Computed values

v2-sregTM gives In2RhV5 (space group P-4m2, No. 115) a reflectance at 589 nm of 60.22 %, a refractive index at 589 nm of 3.114, an extinction coefficient at 589 nm of 3.793, a refractive index at 193 nm of 1.178 and an extinction coefficient at 193 nm of 1.847. hybrid DFT (HSE06) gives SrBaO4 (space group C2/m, No. 12) (P = 4 GPa) a reflectance at 589 nm of 9.255 %, a refractive index at 589 nm of 1.875, an extinction coefficient at 589 nm of 0.000, a refractive index at 193 nm of 2.077 and an extinction coefficient at 193 nm of 0.071. DFT (PBEsol) gives PbGeAs2 (space group I-42d, No. 122) a reflectance at 589 nm of 62.24 %, a refractive index at 589 nm of 3.652, an extinction coefficient at 589 nm of 4.129, a refractive index at 193 nm of 0.799 and an extinction coefficient at 193 nm of 2.224. DFT (r2SCAN) predicts that SnHgCu2S4 (space group I-42m, No. 121) has a reflectance at 589 nm of 26.65 %, a refractive index at 589 nm of 2.764, an extinction coefficient at 589 nm of 0.952, a refractive index at 193 nm of 2.191 and an extinction coefficient at 193 nm of 1.569. r2SCAN+D3(BJ) predicts that diarsenic trisulfide (space group P21/m, No. 11) has a reflectance at 589 nm of 49.13 %, a refractive index at 193 nm of 1.304 and an extinction coefficient at 193 nm of 1.910. Experiment gives As2S3 (amorphous) a refractive index of 2.4 (at 2000 nm). MS1 gives BiHfSr2O6 (space group P21/c, No. 14) a reflectance at 589 nm of 23.98 %, a refractive index at 589 nm of 2.644, an extinction coefficient at 589 nm of 0.795, a refractive index at 193 nm of 2.512 and an extinction coefficient at 193 nm of 1.133. G0W0+BSE predicts that Al2ScLaO6 (space group P-3m1, No. 164) (+0.5% uniaxial deformation along [11-20]) has a reflectance at 589 nm of 11.98 % and a refractive index at 589 nm of 2.059. DFT (r2SCAN) predicts that RhGeS (space group P21/c, No. 14) has a reflectance at 589 nm of 44.49 %, a refractive index at 589 nm of 4.270, an extinction coefficient at 589 nm of 1.731, a refractive index at 193 nm of 1.522 and an extinction coefficient at 193 nm of 2.126.